Calculated properties

When fluorine substituting for oxygen in amorphous InGaZnO₄ (O site, defect-free cell: d(O–Ga) = 1.86 Å, d(O–In) = 2.17 Å, d(O–Zn) = 2.18, 2.19 Å) is calculated with HISS (remark: a learned potential made the glass; not checked against measurements; one site in one model), the Fermi level, counted upwards from the conduction band minimum, at which the ion takes two electrons and parts into a neutral O vacancy and a distant ion (charge +1) is 0.31 eV.

We ran r²SCAN on CdTe (F-43m) at a substitutional As doping level of 9.0×10²⁰ cm⁻³ (Te-site dopant fraction x = 6.25%) (periodic impurities in the neutral charge state, lattice vectors from r2SCAN+rVV10 before doping) (remark: not checked against measurements) and found that its mean linear lattice strain if the cell were freed is -0.493 %, its linear lattice strain per dopant density is -5.45 Å³ and its calculated change in the band gap from the dopants' lattice strain alone is 0.048 eV.

We ran PW6B95-D3(BJ)//ωB97X-D3(BJ) on the gas-phase formation of SiI₃CH₃ and CH₄ from SiI₂(CH₃)₂ and HI by protonolysis and found that its reaction enthalpy at 298 K is -74.7 kJ/mol.

When an O atom (neighbours Ga at 1.84 Å (which has 4 O), Ga at 1.88 Å (3 O), Ga at 2.12 Å (5 O); 2.75 Å from the defect) at an O vacancy with one H 2.2 Å away (charge 0; as H on metal; the missing O was bonded to 3 Ga; the metals nearest to the vacant site are Ga at 1.6 Å, Ga at 1.7 Å, Ga at 2.4 Å, Ga at 3.7 Å and Ga at 3.7 Å) in amorphous InGaZnO_x (In/Ga/Zn molar ratio 1/4/1) is calculated with LAK on r2SCAN geometries (remark: not checked against measurements; a learned potential made the glass; this form is never the stable one in HSE06), the isotropic ¹⁷O hyperfine coupling is -35.3 MHz, the principal ¹⁷O hyperfine value (smallest in size) is -25.3 MHz, the principal ¹⁷O hyperfine value (middle in size) is -25.6 MHz and the principal ¹⁷O hyperfine value (largest in size) is -55.0 MHz.

When the etch step Cl(g) → Cl (on its neighbour Si), with none of the surface's bonds parted (the first reaction of Cl• near the C-Si back bond of (*Si)2(*SiCl)CCl; C in place of the reacting Si atom) on Cl-terminated Si(100)-(2×1), one Cl per dimer atom (simulation cell with a 1.18 nm² cross-section parallel to the surface) is calculated with RPBE//r2SCAN+rVV10 (remark: not checked against measurements; a structure isn't fully relaxed; its electronic state is in doubt; without the halogen atom's spin-orbit coupling), the reaction energy (from the separated reactants to the product) is -0.84 eV.

We ran B3LYP-D4/C-PCM on the fourth transition state in the aqueous cleavage of the Si-N bond of Si(NH2)3-NH2 (a cluster model of silicon nitride) by acid hydrolysis with H3O⁺ (4 further explicit waters, etchant at 1 mol/L, associative path; at this point: Si-N breaks) and found that its Si-N distance (bond to the leaving group) is 2.838 Å and its magnitude of the imaginary frequency is 80 cm-1.

When titanium-doped Hf₀.₂₅Zr₀.₇₅O₂ in the polar Pca2_1 phase, Ti on 3.12% of cation sites (unstressed, one Zr₂₄Hf₇TiO₆₄ SQS, uniform polarization inversion, SA-type oxygen displacement across the cation planes, Pbcm structure on the path) is calculated with r²SCAN (remark: not checked against measurements), the switching barrier is 145.1 meV per formula unit, the energy of the reversed state relative to the start, with the dopants left in place is 0.1 meV per formula unit and the spontaneous polarization (half the charge switched along c) is 69.4 μC/cm².

When thermal ALD of TaN on N-terminated ε-TaN(10-11) from TaI5, then NH3 (doses: 10 Pa for 2 s then 100 Pa for 10 s, with 5 s purges) is calculated with a mean-field microkinetic model on r2SCAN+rVV10//rev-vdW-DF2 (worse than guessing on published processes) (remark: this model missed its lab check; the model lacks some of a nitride's states, so a lack of growth may be false; self-limited growth, off the film's composition), the net N growth per cycle (400 °C) is 1.1 atoms/nm² and the net Ta growth per cycle (400 °C) is 0.74 atoms/nm².

When an O atom (bonded to 3 In; 3.32 Å from the defect) at interstitial H (charge -1; as H on metal; nearest metals In at 1.9 Å, In at 2.0 Å, Zn at 2.7 Å, In at 3.2 Å and In at 3.4 Å) in amorphous indium zinc oxide with an atomic In:Zn ratio of 5:1 is calculated with r²SCAN (remark: such values missed their lab check; a learned potential made the glass; usually not the lowest form at this charge), the quadrupole coupling C_Q of ¹⁷O is 5.84 MHz and the field-gradient asymmetry η is 0.39.

We ran binary-encounter-Bethe (BEB) theory on G0W0 levels//ωB97X-D3(BJ) on gaseous S(OtBu)2 (name: bis(tert-butoxo)sulfur) (remark: not checked against measurements) and found that its electron-impact ionization rate coefficient (Maxwellian electrons, kT = 2 eV) is 7.1e-16 m³/s, its electron-impact ionization rate coefficient (Maxwellian electrons, kT = 3 eV) is 5.6e-15 m³/s, its electron-impact ionization rate coefficient (Maxwellian electrons, kT = 5 eV) is 3.7e-14 m³/s and its electron-impact ionization rate coefficient (Maxwellian electrons, kT = 10 eV) is 2e-13 m³/s.

When non-crystalline Ru₄₅Ta₃₀N₂₅ (melt-quenched, static structure) is calculated with PBEsol + Kubo-Greenwood (remark: the same calculation in r2SCAN missed its lab check on glasses; a learned potential made the glass), the residual resistivity is 177 μΩ cm.

We ran PBE0-D3(BJ)//ωB97X-D3(BJ) on the gas-phase dissociative electron attachment e⁻ + S(OH)(OtBu) → S(OH)⁻ + OtBu (remark: not checked against measurements) and found that its thermochemical threshold energy at 0 K is 1.22 eV.